Calculated properties

| Formula | Symmetry | Method | Result |
|---|---|---|---|
| ScMn3Co4Sb4 | P-43m | r2SCAN | crystal density 7.39 g cm⁻³; energy relative to competing phases 56 meV atom⁻¹; cohesive energy E_c 3.85 eV/atom; density of states at the Fermi level 0.22 per eV per atom |
| La2RhIrB2 | P2_1 | r2SCAN | ΔE_f -0.7 eV/atom |